Computed values

Crystal & Space group & Case & Method & Remark & Surface energy [J/m²] & measured \\
\hline
tetragonal MgCd4Se5(100) slab & I-4m2, #119 & 8.6 Å slab & MACE-MPA-0 (machine-learned potential) & - & 0.29 & - \\
monoclinic HfTiO4 (hafnium titanate) & P21, #4 & (001) surface plane, 10.1 Å slab & DFT (PBEsol) & - & 2.56 & - \\
tetragonal NbP (niobium phosphide) & I41md, #109 & (110) surface plane, 5.9 Å slab & DFT (PBE) & - & 2.16 & - \\
beta-Ge3N4 & P63/m & (0001) surface, 7.7 Å film & PET-OMat-S (machine-learned potential) & - & 1.95 & - \\
trigonal Zn3SeTe2(11-20) slab & P3m1, #156 & 8.5 Å slab & RPBE+D3 & doubtful: it includes the strain energy of another functional's geometry & 0.34 & - \\
orthorhombic PdNiGe2(010) slab & Pmc21, #26 & 12.0 Å slab & DFT (PBE) & doubtful: it includes the strain energy of another functional's geometry & 1.36 & - \\
γ-CuTi-type TiAg(100) slab & - & 7.3 Å slab & DFT (PBE) & - & 1.59 & - \\
Hf3TiCN3 & P4mm & (110) surface, 11.3 Å film & r²SCAN+rVV10 & doubtful: it includes the strain energy of another functional's geometry & 1.95 & - \\
wurtzite cadmium sulfide(11-20) slab & P63mc, #186 & 6.2 Å slab & PBEsol+D3(BJ) & - & 0.70 & - \\
orthorhombic ZrTiSi2(010) slab & Pmc21, #26 & 15.3 Å slab & SevenNet-0 (machine-learned potential) & - & 2.03 & - \\
TiSiO4 & Imm2 & (110) surface, 14.6 Å film & PET-OMAD-S+D3(BJ) (machine-learned potential) & - & 1.34 & - \\
orthorhombic Cs3BrI2(100) slab & Cmmm, #65 & 6.3 Å slab & MACE-MPA-0 (machine-learned potential) & - & 0.13 & - \\
anatase-type zirconia(110) slab & - & 4.3 Å slab & CHGNet 0.3.0 (machine-learned potential) & - & 1.44 & ZrO2 (monoclinic, P21/c): mean surface energy 3.4 J/m² (surface enthalpy, anhydrous surface, averaged over facets, calorimetry on nanoparticles) \\
Cs2SnI6 & Fm-3m & (111) surface, 13.3 Å film & DFT (PBEsol) & - & 0.06 & - \\
trigonal tellurium(0001) slab & - & 11.9 Å slab & PBE+D3(BJ) & doubtful: it includes the strain energy of another functional's geometry & 0.57 & - \\
tetragonal TiNiCu(110) slab & I4mm, #107 & 11.1 Å slab & DFT (PBEsol) & doubtful: it includes the strain energy of another functional's geometry & 1.98 & - \\